Crystal; Space group; Method; Formation energy [eV per atom]
CsMg3ZnBiAs2; Pmm2, no. 25; PBEsol; -0.43
Mg2La2Sb2As; I4/mmm, no. 139; r²SCAN; -0.98
Ba2VO3H; Immm, no. 71; BEEF-vdW; -2.21
Sc2SSe2; C2/m; AM05; -1.85